Within LDA, lithium cyanide [#62] is found to have a CBM effective mass of 1.28 m0. Within SevenNet-l3i5 (machine-learned potential), Sb substituting for Ge (site 1 of 2) in Si3CGe2 [P3m1] (1 in 8) (remark: doubtful: it relaxed to a cell whose proportions differ from the given one's by over 8%) is found to have a ΔE_sub of 0.93 eV. Mg2Sc2Ir4B [#139] was studied in vdW-DF, where its density of electronic states g(E) within roughly 0.4 eV on either side of the Fermi level equals 0.283 states/eV per atom. Within PBEsol, a (100)-oriented surface of BaAu2InBi [#119] (d_slab = 4.7 Å) (remark: doubtful) is found to have a density of electronic states g(E) within roughly 0.2 eV on either side of the Fermi level of 0.706 states/eV per atom.